Simulation summary

a mean-field microkinetic model on RPBE//rev-vdW-DF2 (worse than guessing on published processes) run on thermal ALD of Ni₂Si on the Ni-terminated (100) face of δ-Ni₂Si (b axis shortest, c axis longest) with NiCl₂ in the first half-cycle and SiH₄ in the second, doses: 10 Pa for 2 s then 100 Pa for 10 s, with 5 s purges (remark: this model missed its lab check; growth from the precursor alone may be false; some by-products' volatility is assumed; saturation is unsure, as dense layers rebuild the surface; unlimited, CVD-like growth from an endless supply of gas, off the film's composition; the amount may depend on the film's assumed reach) finished: net growth per cycle (GPC) of Ni at 400 °C = 34 atoms/nm², net growth per cycle (GPC) of Si at 400 °C = 69 atoms/nm²
a mean-field microkinetic model on rev-vdW-DF2 (worse than guessing on published processes) run on thermal atomic layer deposition of NiSi₂ on the silicon-terminated (111) surface of NiSi₂ from Ni(1,4-diisopropyl-1,4-diazabutadiene)2 followed by SiH₃N(CH₃)₂, doses: 10 Pa for 2 s then 100 Pa for 10 s, with 5 s purges, iPr-dad: 1,4-diisopropyl-1,4-diazabutadiene (remark: this model missed its lab check; growth from the precursor alone may be false; the model has no sink for the precursor's carbon, so any that stays limits growth; no growth of NiSi2, with solid SiC favoured; that may be false, as this functional puts deposition too far uphill; not yet steady) finished: net growth per cycle (GPC) of Ni at 200 °C = 0.037 atoms/nm², net growth per cycle (GPC) of Si at 200 °C = 0.074 atoms/nm²